Simulation summary

Q: What does optB88-vdW//rev-vdW-DF2 give for SiHCl3(ads) → SiCl3(ads) + H(ads) on MoSi2(112) (tetragonal, Si termination, F precoverage 16.9 nm⁻²) (1.24 nm² surface supercell) (remark: the same calculation in rev-vdW-DF2 missed its lab check on clean surfaces' barriers; the layer has a lower arrangement that the search missed; the surface itself rearranges; the layer rearranges into a higher form than its reference, and a lower one may exist; may include a further rebuilding of the surface; further bonds break past the saddle)?
A: The ETS − E(gas-phase reactant) is 2.80 eV and the transition-state destabilisation relative to the clean surface, both energies referenced to the gas (positive = less stable) is 2.76 eV.

Task: estimate the HSE06 result for a substitutional Tc impurity at the Al site in wurtzite aluminium nitride (#186) (charge -2, spin 2, about Cs symmetry, nucleus: N with 3 Al at 1.81 to 1.82 Å and 1 Tc at 2.28 Å, 2.28 Å from the atom with the most spin, mean of 2 alike).
Answer: ¹⁴N Fermi contact hyperfine constant 3.41 MHz, ¹⁴N anisotropic hyperfine constant b (A∥ = a + 2b) -0.39 MHz, e²Qq/h (¹⁴N) -0.49 MHz, η 0.85, N↑ − N↓ in the atom's Voronoi cell 0.102 electrons and PAW-sphere s spin population of the atom 0.005 electrons

Q: What does TASK on r2SCAN geometries give for GaAlAs2 (space group P-4m2) in which Se replaces 3.12% of the As atoms (6.8×10²⁰ cm⁻³) (ordered alloy, periodic dopants in charge state q = 0, undoped lattice parameters from r2SCAN, w/o SOC) (remark: not checked against measurements)?
A: The rms electron–defect scattering matrix element of the dopant multiplied by supercell volume Ω, for q = 1.11 Å⁻¹ at 0.00 eV from the conduction band edge is 63 eV Å³.

Task: estimate the HSE06 result for a pair made of substitutional Be and substitutional N in cubic diamond (carbon) (+1 charge state, spin-1, near-C_3v symmetry) (remark: such values missed their lab check; not corrected for spin contamination).
Answer: electron spin dipole-dipole part of the fine-structure parameter D 2179 MHz and spin-spin ZFS parameter abs(ESS) 0.00 MHz

Q: What does transition-state theory on ωB97M-V//r2SCAN+rVV10 with a CCSD(T) cluster correction give for the etch step (*O)3SiF + HF(g) → (*O)2SiF2 + *OH (HF breaking the Si-O back bond) on amorphous SiO2 with 4.1 OH per nm² (at a site where one Si atom starts bonded to F at 1.59, O at 1.60, O at 1.63, O at 1.63 Å, 1.45 nm² cell) (remark: r2SCAN+rVV10 missed its lab check on barriers; one patch of a glass that a learned potential made; one site of one small amorphous model; the reference surface relaxed to a lower form; the surface is metastable, as it has a lower form)?
A: The log10 of the surface reaction rate constant in s⁻¹ at 25 °C, from the adsorbed state is -10.5, the log10 of the surface reaction rate constant in s⁻¹ at 250 °C, from the adsorbed state is -0.6 and the log10 of the surface reaction rate constant in s⁻¹ at 600 °C, from the adsorbed state is 4.6.

Q: What does r2SCAN+rVV10 give for the etch step HCl(g) → Cl (on 1 In) + H (on 1 As) (HCl splitting its H-Cl bond, starting over In and As) on pristine In0.5Ga0.5As(110) (1.46 nm² supercell) (remark: its k-points omit Γ, so the gap may be too wide; the alloy is an ordered stand-in)?
A: The E_HOMO − E_vac of the slab before reaction is -5.39 eV and the vacuum-aligned LUMO level of the starting slab is -3.75 eV.

Task: estimate the PBEsol result for interstitial B at the coincidence interface of Si-terminated CoSi2(111) with Si-terminated 3C-SiC(111) (one solute atom per 1.10 nm², matched at 9:13 surface cells, rotated by 13.9°, SiC strained by 1.5% and 1.5%) (remark: not checked against measurements; an idealized interface, with no sites tried inside the SiC; it's nearly two separate defects in one place).
Answer: segregation energy from its most stable form, which pushes one Co off its site into an interstice, in bulk CoSi2 (negative if bound) (most stable site) -1.15 eV

Task: estimate the HSE06 result for a substitutional K impurity at the Si site in β-trisilicon tetranitride (#176) (q = -3, off-site relaxation to a geometry resembling K_i + neighboring vacancy) (remark: its small supercell probably lowers the symmetry; rough, as a distortion around the defect is nearly unstable).
Answer: on-site IFC of K (softest axis) 3.1 eV/Å², intermediate principal value of the onsite force-constant tensor Φii of the potassium atom 7.9 eV/Å² and on-site IFC of K (stiffest axis) 15.8 eV/Å²